Calculated properties

| Crystal | Case | Functional | Remark | ν̃_harm of the band's lowest-wavenumber component [cm⁻¹] | ω_harm (highest mode of the band) [cm⁻¹] |
|---|---|---|---|---|---|
| bare Ge(100), with buckled dimers (p(2×2)) | band of the symmetric C-H stretch of CH2 bonded to C and N (the higher in wavenumber of 2 such; 2 modes per cell) at the reacting site after the step Hf(NEtMe)4 → Hf(NEtMe)3* + NEtMe*, 1.3 nm² cell | r²SCAN+rVV10 | the product may have lower forms | 2963 | 2983 |
| Q³ α-cristobalite SiO2(101) surface (4.9 SiOH nm⁻²) | band of the antisymmetric C-H stretch of CH3 bonded to Si (6 modes per cell) at the reacting site after the step O-H* + SiMe3(NMe2) → O-SiMe3* + HNMe2, 1.6 nm² cell | r²SCAN+rVV10 | such values missed their lab check in r2SCAN+rVV10; the product may have lower forms | 3087 | 3100 |
| Si(100)-(2×1), with one H on each dimer atom | band of the skeletal bend at C bonded to three C and Ru (the higher in wavenumber of 2 such; 2 modes per cell) at the reacting site after the step Si-H* + Ru(EtCp)(dmpd) → Si-Ru(EtCp)* + Hdmpd (dmpd = 2,4-dimethylpentadienyl), 1.2 nm² cell | r²SCAN+rVV10 | the product may have lower forms | 606 | 631 |